Computed values

gold (Au) in Fm-3m, Fe diffusing by the vacancy mechanism, replacing gold, with a gold-site vacancy as its partner; optB86b-vdW on r2SCAN geometries (remark: the same calculation in r2SCAN missed its lab check on differences between solutes); activation energy of diffusion with equilibrium vacancies 1.44 eV; diffusion activation energy at constant vacancy concentration 0.83 eV
ScAl in Pm-3m, Ni migration by the vacancy mechanism, on Al's site, paired with a vacancy of Al, rich limits set by the pure elements or spontaneous vacancies, ignoring other compounds; PBEsol on r2SCAN geometries (remark: the same calculation in r2SCAN missed its lab check; the whole cell distorts, so it may depend on the cell's size; diffusion in real samples may be far faster); activation energy of diffusion with equilibrium vacancies, Sc-rich 2.72 eV; activation energy of diffusion with equilibrium vacancies, Al-rich 3.65 eV
iridium monosilicide (IrSi) in Pnma, Cu diffusing by the vacancy mechanism, Ir-site species + V_Ir pair, cell setting b < a < c, chemical-potential range cut off by elemental precipitation or spontaneous vacancies, stability against other compounds not imposed; RPBE on r2SCAN geometries (remark: the same calculation in r2SCAN missed its lab check; an upper bound; diffusion in real samples may be far faster); activation energy of diffusion with equilibrium vacancies, Ir-rich 4.42 eV; activation energy of diffusion with equilibrium vacancies, Si-rich 3.10 eV
TiN in Fm-3m, K migration by the vacancy mechanism, on Ti's site, paired with a vacancy of Ti, rich limits set by the pure elements or spontaneous vacancies, ignoring other compounds; PBEsol on r2SCAN geometries (remark: the same calculation in r2SCAN missed its lab check; diffusion in real samples may be far faster); activation energy of diffusion with equilibrium vacancies, Ti-rich 6.26 eV; activation energy of diffusion with equilibrium vacancies, N-rich 3.72 eV
TiC in Fm-3m, Hf migration by the vacancy mechanism, on Ti's site, paired with a vacancy of Ti, rich limits set by the pure elements or spontaneous vacancies, ignoring other compounds; r2SCAN (remark: this method missed its lab check; a lower path may be missing; diffusion in real samples may be far faster); activation energy of diffusion with equilibrium vacancies, Ti-rich 10.93 eV; activation energy of diffusion with equilibrium vacancies, C-rich 10.13 eV
RhAl in Pm-3m, Nb migration by the vacancy mechanism, on Al's site, paired with a vacancy of Al, rich limits set by the pure elements or spontaneous vacancies, ignoring other compounds; RPBE on r2SCAN geometries (remark: the same calculation in r2SCAN missed its lab check; diffusion in real samples may be far faster); activation energy of diffusion with equilibrium vacancies, Rh-rich 2.61 eV; activation energy of diffusion with equilibrium vacancies, Al-rich 4.20 eV
Mo3Al in Pm-3n, Y diffusing by the vacancy mechanism, Mo sublattice, paired with V_Mo, rich limits at the elemental references or the onset of spontaneous vacancy formation, other compounds not considered; optB86b-vdW on r2SCAN geometries (remark: the same calculation in r2SCAN missed its lab check; diffusion in real samples may be far faster); activation energy of diffusion with equilibrium vacancies, Mo-rich 6.02 eV; activation energy of diffusion with equilibrium vacancies, Al-rich 5.72 eV
elemental tantalum (Ta) in Im-3m, Hf diffusing by the vacancy mechanism, replacing tantalum, with a tantalum-site vacancy as its partner; r2SCAN (remark: this method missed its lab check on differences between solutes); activation energy of diffusion with equilibrium vacancies 3.53 eV; diffusion activation energy at constant vacancy concentration 0.36 eV
niobium(III) nitride (NbN) in P-6m2, Ge diffusing by the vacancy mechanism, Nb sublattice, paired with V_Nb, rich limits at the elemental references or the onset of spontaneous vacancy formation, other compounds not considered; optB86b-vdW on r2SCAN geometries (remark: the same calculation in r2SCAN missed its lab check; diffusion in real samples may be far faster); activation energy of diffusion with equilibrium vacancies, Nb-rich 5.92 eV; activation energy of diffusion with equilibrium vacancies, N-rich 3.25 eV
nickel disilicide (NiSi2) in Fm-3m, Cr diffusing by the vacancy mechanism, Ni sublattice, paired with V_Ni, rich limits at the elemental references or the onset of spontaneous vacancy formation, other compounds not considered; optB86b-vdW on r2SCAN geometries (remark: the same calculation in r2SCAN missed its lab check; diffusion in real samples may be far faster); activation energy of diffusion with equilibrium vacancies, Ni-rich 5.55 eV; activation energy of diffusion with equilibrium vacancies, Si-rich 4.57 eV
ZrN in Fm-3m, Fe migration by the vacancy mechanism, on Zr's site, paired with a vacancy of Zr, rich limits set by the pure elements or spontaneous vacancies, ignoring other compounds; optB86b-vdW on r2SCAN geometries (remark: the same calculation in r2SCAN missed its lab check; diffusion in real samples may be far faster); activation energy of diffusion with equilibrium vacancies, Zr-rich 5.69 eV; activation energy of diffusion with equilibrium vacancies, N-rich 2.87 eV
OsAl in Pm-3m, Fe diffusing by the vacancy mechanism, Os sublattice, paired with V_Os, rich limits at the elemental references or the onset of spontaneous vacancy formation, other compounds not considered; PBEsol on r2SCAN geometries (remark: the same calculation in r2SCAN missed its lab check; an upper bound; diffusion in real samples may be far faster); activation energy of diffusion with equilibrium vacancies, Os-rich 4.17 eV; activation energy of diffusion with equilibrium vacancies, Al-rich 3.47 eV
Al in Fm-3m, Rh migration by the vacancy mechanism, on Al's site, paired with a vacancy of Al; r2SCAN (remark: this method missed its lab check on differences between solutes); activation energy of diffusion with equilibrium vacancies 2.26 eV; diffusion activation energy at constant vacancy concentration 1.53 eV
niobium(IV) carbide (NbC) in Fm-3m, Au diffusing by the vacancy mechanism, C sublattice, paired with V_C, rich limits at the elemental references or the onset of spontaneous vacancy formation, other compounds not considered; r2SCAN (remark: this method missed its lab check; diffusion in real samples may be far faster); activation energy of diffusion with equilibrium vacancies, Nb-rich 3.38 eV; activation energy of diffusion with equilibrium vacancies, C-rich 3.44 eV
titanium disilicide (TiSi2) in Cmcm, Pt diffusing by the vacancy mechanism, substituting for Ti, with an Ti vacancy partner, cell setting a < c < b, rich conditions bounded by the elemental phases or by spontaneous vacancy formation, other compounds neglected; RPBE on r2SCAN geometries (remark: the same calculation in r2SCAN missed its lab check; diffusion in real samples may be far faster); activation energy of diffusion with equilibrium vacancies, Ti-rich 5.82 eV; activation energy of diffusion with equilibrium vacancies, Si-rich 4.44 eV
tungsten monocarbide (WC) in P-6m2, Ca diffusing by the vacancy mechanism, W sublattice, paired with V_W, rich limits at the elemental references or the onset of spontaneous vacancy formation, other compounds not considered; r2SCAN (remark: this method missed its lab check; may not be converged with the cell's size; diffusion in real samples may be far faster); activation energy of diffusion with equilibrium vacancies, W-rich 9.38 eV; activation energy of diffusion with equilibrium vacancies, C-rich 8.92 eV